Simulation summary

ordered Mg₀.₂₅Hg₀.₇₅O (Cmcm, #63) by DD-RSH-CAM → calculated direct band gap 1.913 eV